Computed values

* Cu3Au-type Ir3Ta (311), thickness t = 7.0 Å: MS-PBEl (remark: doubtful: it includes the strain energy of another functional's geometry) surface formation energy 3.68 J/m²
* rhombohedral intermetallic Ti2Mo3 (11-20) (#166), thickness t = 13.2 Å: LDA (remark: doubtful: it includes the strain energy of another functional's geometry) surface formation energy 2.80 J/m²